Computed values

| Compound | System | Method | Remark | Result |
|---|---|---|---|---|
| formation of the NH2⁺ fragment ion via e⁻ + Al(NH2) → Al + NH2⁺ + 2e⁻ in the gas phase | - | ωB97M-V//ωB97X-D3(BJ) | not checked against measurements | E_th (thermochemical, 0 K) 15.54 eV |
| gaseous Hf(NMe2)(OH)3⁺ | doublet, cation of: (dimethylamido)trihydroxohafnium | ωB97X-D3(BJ) | - | zero-point energy 3.240 eV |
| hydrogen-passivated silicon (110) surface outside the reaction site | reaction Cl* + H* → HCl(g) (recombinative desorption) at two bonded surface atoms (Si-Cl and Si-H), 1.25 nm² cell | HSE06-D3(BJ)//r2SCAN+rVV10 with a ωB97M-V cluster correction | not checked against measurements | net reaction energy to the desorbed, separated products 3.14 eV; reaction energy with products still adsorbed 2.81 eV; product desorption energy 0.33 eV |
| Mn-doped antipolar orthorhombic Pbca Hf0.5Zr0.5O2 with 9.38% Mn on the cation sites and 4.69% charge-compensating O vacancies on the O sites | stress-free, one quasi-random Zr15Hf14Mn3O61 cell | HSE06 on r2SCAN+rVV10 geometries | not checked against measurements | calculated bandgap energy (counting any defect levels) 3.48 eV |
| aqueous oxidation of the Si-Si bond of SiF-Si under the dimer of a nine-atom cage cut from Si(100) and capped with H (a cluster model of silicon) by peracetic acid | 3 further explicit waters, etchant at 1 mol/L, multistep oxidation | ωB97M-V/C-PCM//B3LYP-D4 | this method missed its lab check | Gibbs free energy barrier at 25 °C (largest rise from the reactants or any preceding minimum) 90.0 kJ mol⁻¹; log10 k (Eyring, per bond, k in s⁻¹, 25 °C, 1 M etchant) -3.0 |
| C on O's site near the interface of amorphous Al2O3 on amorphous InGaZnO4 | 6.3 Å into the amorphous InGaZnO4 from interface 2 | r²SCAN | one site in one model; shallow levels aren't counted; includes a wider rearrangement of the stack | charge state stable throughout the band gap of amorphous InGaZnO4 4 e |
| amorphous HfO2 with 6.7 OH/nm² | reaction O-H* + HfCp(NMe2)3 → O-Hf(C5H5)(NMe2)2* + HNMe2 (HfCp(NMe2)3 = (cyclopentadienyl)tris(dimethylamido)hafnium) at a full inhibitor layer of pivalic acid (bound by tBuCOOH + OH* → C5H9O2* + H2O; 3.3 per nm²), less one molecule per cell,, 1.19 nm² cell, gas at 10 Pa | transition-state theory on r2SCAN+rVV10 | not checked against measurements; one patch of a glass that a learned potential made; with estimated vibrations | log10 of the net rate per site in s⁻¹ at 150 °C, for this reaction in the absence of competing ones -21.1; log10 of the net rate per site in s⁻¹ at 250 °C, for this reaction in the absence of competing ones -18.4; log10 of the net rate per site in s⁻¹ at 350 °C, for this reaction in the absence of competing ones -16.6 |
| an O vacancy with added F near the interface of SiO2 on the polar faces of GaN | 0.7 Å into the amorphous SiO2 from interface 1, the Ga face, (0001), of GaN against SiO2 | HSE06 | one site in one model; not checked against measurements | E_b(F) at constant q = +1 (vs. free F atom, E_b > 0 means bound) 6.62 eV; E_b(F) at constant q = 0 (vs. free F atom, E_b > 0 means bound) 5.21 eV; E_b(F) at constant q = -1 (vs. free F atom, E_b > 0 means bound) 5.05 eV; F BE w.r.t. isolated atom (Fermi level at GaN VB maximum, positive = bound) 4.60 eV; E_bind(F) (isolated-atom reference, exothermic positive, E_F at midgap of GaN) 6.20 eV; E_bind(F) (isolated-atom reference, exothermic positive, E_F = E_CBM of GaN) 5.21 eV |